Computed values

Within DFT-r2SCAN, the B-for-Si substitution at the coincidence interface of Ta-terminated TaN(0001) (WC structure type) on Pnma NiSi(010) (substituting on the most compressed Si site, one solute atom per 1.42 nm², matched at 5:19 surface cells, rotated by 7.4°, TaN strained by 3.5% and -3%) (remark: not checked against measurements; an idealized interface, with no sites tried inside the TaN) is found to have an E_seg vs. substitutional solute in bulk NiSi (E_seg < 0: segregation favored) of -0.52 eV.